First-principles data

An As_Si-S_C pair in 4H-SiC (P63mc) (most stable configuration of each charge state) was studied in DD-r2SCAN (remark: the pair may not be bound; not checked against measurements), where its relaxation volume (charge +3, Fermi level at the valence band top) equals 11.7 Å³, its relaxation volume (charge +3, Fermi level at the conduction band bottom) equals 13.2 Å³, its slope of the formation energy with tensile biaxial strain in the (001) plane (charge +3, Fermi level at the valence band top) equals -422 meV/%, its slope of the formation energy with tensile strain under uniaxial stress along [100] (charge +3, Fermi level at the valence band top, minimum over orientations) equals -170 meV/% and its slope of the formation energy with tensile strain under uniaxial stress along [100] (charge +3, Fermi level at the valence band top, maximum over orientations) equals -167 meV/%.